First-principles data

Nb2ZrCN2 (I4/mmm) | PET-OMat-S (machine-learned potential) | isotropic shear modulus μ (Hill approximation) 143.0 GPa | VRH Young's modulus 361.2 GPa | C11 441.7 GPa | C12 227.8 GPa | C13 115.8 GPa | C33 486.7 GPa
Se (Pmma) | PET-MAD-S 1.6 (machine-learned potential) (remark: doubtful: it relaxed to a cell whose proportions differ from the given one's by over 8%) | isotropic shear modulus μ (Hill approximation) 12.92 GPa | VRH Young's modulus 32.57 GPa | polycrystalline Poisson's ratio ν (Hill average) 0.261 | v_L (polycrystal) 2.756 km s⁻¹ | transverse wave speed c_T in a polycrystalline solid 1.568 km s⁻¹ | Debye temperature (elastic) 177.6 K [observed: Se (amorphous): shear modulus = 3.69 GPa (derived from measured elastic constants), Young's modulus = 9.62 GPa, Poisson's ratio = 0.33, longitudinal speed of sound = 1.83 km/s, transverse speed of sound = 0.96 km/s (290 K); Se (hexagonal, P3121): Debye temperature = 150 K (low-temperature value)]
Co6ZrSiGe5 (P-6m2) | PET-OMat-S (machine-learned potential) | isotropic shear modulus μ (Hill approximation) 93.82 GPa | VRH Young's modulus 238.2 GPa | C11 291.1 GPa | C12 97.18 GPa | C13 91.91 GPa | C33 427.5 GPa
GeZrO4 (Cmmm) | MACE-MPA-0 (machine-learned potential) | isotropic shear modulus μ (Hill approximation) 96.34 GPa | VRH Young's modulus 248.4 GPa | energy per atom referenced to the P-4m2 structure -138.5 meV atom⁻¹
CdZnGeO4 (Pmma) | MACE-MPA-0+D3(BJ) (machine-learned potential) | isotropic shear modulus μ (Hill approximation) 54.82 GPa | VRH Young's modulus 146.3 GPa | polycrystalline Poisson's ratio ν (Hill average) 0.335 | v_L (polycrystal) 5.955 km s⁻¹ | transverse wave speed c_T in a polycrystalline solid 2.968 km s⁻¹ | Debye temperature (elastic) 433.2 K
ZnAu2PbSn2 (R3m) | MACE-MPA-0 (machine-learned potential) | isotropic shear modulus μ (Hill approximation) 9.29 GPa | VRH Young's modulus 26.25 GPa | C11 70.31 GPa | C12 48.34 GPa | C13 44.01 GPa | C33 51.43 GPa
RuCo2NiSi8 (C2/m) | GFN1-xTB (tight binding) | isotropic shear modulus μ (Hill approximation) 23.66 GPa | VRH Young's modulus 67.08 GPa | polycrystalline Poisson's ratio ν (Hill average) 0.417 | v_L (polycrystal) 5.917 km s⁻¹ | transverse wave speed c_T in a polycrystalline solid 2.226 km s⁻¹ | Debye temperature (elastic) 308.0 K
GeS (R3m) | DFT (PBE) | isotropic shear modulus μ (Hill approximation) 26.30 GPa | VRH Young's modulus 63.96 GPa | C11 102.0 GPa | C12 28.49 GPa | C13 23.60 GPa